First-principles data

At the PBE+D3 level, Si₂GeC [Cm, #8] (pressure: 16 GPa) shows an average volume per atom of 13.5 A^3/atom.
According to PET-MAD-S 1.6 (machine-learned potential), BaZrO2Se [P4/mmm] (at 2.5 GPa) has an average volume per atom of 19.1 A^3/atom.
According to rev-vdW-DF2, In₃B₃N₅P [P6̄m2, #187] has an average volume per atom of 14.4 A^3/atom.
According to PET-OMat-S (machine-learned potential), ordered In₀.₅Ga₀.₅Bi [P4/mmm, #123] (+1.5% equibiaxial strain in (001)) (remark: doubtful: it relaxed to a cell whose proportions differ from the given one's by over 8%) has an average volume per atom of 28.8 A^3/atom.
According to DFT-PBE, Zr6TiGeO16 [C2] (-3.6% biaxial strain in the (001) plane) has an average volume per atom of 11.1 A^3/atom.
At the GFN1-xTB (tight binding) level, ordered W₀.₅Mo₀.₅S₂ [P6̄m2, #187] (pressure: 3 GPa) shows an average volume per atom of 16.5 A^3/atom.
At the DFT (LDA) level, GaCuAsBr [I2₁2₁2₁, #24] shows an average volume per atom of 22.6 A^3/atom.
According to SevenNet-0 (machine-learned potential), GeSi₂N₄ [P2₁/m, #11] has an average volume per atom of 11.3 A^3/atom.